Calculated properties

crystal & symmetry & case & theory & remark & result \\
\hline
Ti7HfSi7Ge & No. 6 & +3% biaxial strain parallel to (001) & r2SCAN & - & volume 15.9 Å³/atom \\
CdPbSSe & No. 156 & - & GLLB-SC & - & calculated band gap 0.40 eV \\
CaCr4S8 & R-3m & spins alternating (10-10) planes & r2SCAN & - & density of states within about 0.4 eV of the Fermi level 0.403 states/eV per atom; largest spin moment on one atom 2.655 μB \\
Ba2SrSn3O9 & Cmmm & - & PBE & - & calculated band gap 0.96 eV \\
HfZr2TiO8 & Cm & at 12 GPa & PBE & - & longest distance from Hf to its first shell of neighbours 2.094 Å; change in volume -6.068 % \\
FeMn2CSn & No. 123 & +1.5% [100] uniaxial strain & PBE & - & volume 11.8 Å³/atom \\
Ag3Na3O2I2 & No. 115 & -1% biaxial strain parallel to (001) & PBEsol & doubtful & hole mass (harmonic mean over directions) 1.244 m_e \\
α′-InAg3 & No. 221 & +1.5% biaxial strain parallel to (110) & PBEsol & - & density of states within about 0.2 eV of the Fermi level 0.291 states/eV per atom; mean Fermi velocity 12.24 10⁵ m/s; energy relative to the unstrained cell 4.205 meV/atom; mean in-plane stress, positive in tension 2.429 GPa \\